compound & space group & system & theory & remark & surface energy [J/m²] \\
\hline
ScAlN2(110) surface & P4/mmm, No. 123 & 6.5 Å film & DFT-LDA & doubtful: it includes the strain energy of another functional's geometry & 1.51 \\
Mg2PCl(11-20) surface & P-6m2, No. 187 & 4.5 Å film & DFT-LDA & doubtful: it includes the strain energy of another functional's geometry & 0.45 \\
HfZrO4 & P21 & (001) surface, 10.6 Å film & PET-OMat-S+D3(BJ) (machine-learned potential) & - & 2.46 \\
SrZn2Ag(110) surface & P4/mmm, No. 123 & 4.9 Å film & SevenNet-l3i5 (machine-learned potential) & - & 0.29 \\
Ga5P4Sb(100) surface & Imm2, No. 44 & 6.0 Å film & GGA-PBEsol & doubtful: it includes the strain energy of another functional's geometry & 0.84 \\
MgCuAl2 & Cmcm & (001) surface, 3.5 Å film & GGA-PBE & doubtful: it includes the strain energy of another functional's geometry & 1.43 \\
W2MoSi6(001) surface & Fmmm, No. 69 & 6.8 Å film & GGA-PBEsol & - & 2.56 \\
CdSnAs2(11-20) surface & R-3m, No. 166 & 4.0 Å film & GGA-PBEsol & - & 0.41 \\
Sc3Al2N5(010) surface & Immm, No. 71 & 8.9 Å film & GGA-PBE & - & 1.01 \\
MnFe2(001) surface & Fmmm, No. 69 & 17.8 Å film & PET-OMat-S (machine-learned potential) & - & 2.49 \\
NbP(110) surface & I41md, No. 109 & 7.0 Å film & PW91 & doubtful: it includes the strain energy of another functional's geometry & 2.16 \\
GaAlNP & R3m & (11-20) surface, 7.1 Å film & MACE-MPA-0 (machine-learned potential) & - & 0.59 \\